Calculated properties

formula & system & theory & remark & result \\
\hline
bare GaAs(110) surface & recoil ejection of Ga from the surface, θ = 25° from the outward normal, φ random over open azimuths, Ga with 3 Ga-As surface bonds sitting 0.66 Å beneath the highest atom, 1.35 nm² cell, T = 0 K & r²SCAN molecular dynamics & not checked against measurements; it probably has to squeeze past another atom & threshold recoil energy 6.40 eV; E$_{th}$(recoil)/E$_{removal}$(frozen atoms) 1.11 \\
bromine-modified silicon (100) (starting surface: clean, p(2×2) asymmetric dimers, amount added: 13.5 atoms/nm²) & recoil ejection of SiBr3 from the surface, COM kick to SiBr$_{3}$ along the outward normal, 1 Si-Si bond to slab, group's Si at depth 2.04 Å from topmost atom, A$_{cell}$ = 1.18 nm², T = 0 K & r²SCAN molecular dynamics & this method missed its lab check on differences between elements' cohesive energies; the threshold for a recoil of one of its atoms alone could be quite different & critical recoil energy for the Si to be ejected as Si$_{2}$Br$_{5}$ 2.49 eV \\
bare cubic TaN(100) & recoil ejection of Ta from the surface, Ta atom 0.35 Å below the topmost atom, with 5 Ta-N bonds to the surface, recoil along the outward surface normal, 0.77 nm² cell, 0 K & r²SCAN molecular dynamics & not checked against measurements; r2SCAN probably overstates the slab's magnetism & threshold recoil energy 9.23 eV; E$_{th}$(recoil)/E$_{removal}$(frozen atoms) 1.00 \\
initially bare β-Si3N4(10-10), then modified (added HF: 0.8 per nm²) & recoil ejection of SiF from the surface, SiF recoiling as a unit along the outward normal, bound to the surface by 3 Si–N bonds, its Si initially 1.58 Å below the uppermost atom, 1.32 nm² supercell at 0 K & r²SCAN molecular dynamics & not checked against measurements; the threshold for a recoil of one of its atoms alone could be quite different & threshold recoil energy 14.6 eV; E$_{th}$(recoil)/E$_{removal}$(frozen atoms) 1.18 \\